First-principles data

With TASK, we obtain for O vacancy with added S near the amorphous HfO$_2$/amorphous InGaZnO$_4$ interface (5.7 Å into the a-HfO$_2$ from interface 1) (remark: one site in one model; shallow levels aren't counted; the passivant doesn't stay bonded at the defect; includes a wider rearrangement of the stack; a more oxidized form may be more stable) a most stable defect charge state with the Fermi energy at the amorphous InGaZnO$_4$ valence-band edge of 6 e and a charge state of lowest formation energy at the conduction band minimum of amorphous InGaZnO$_4$ of 0.00 e.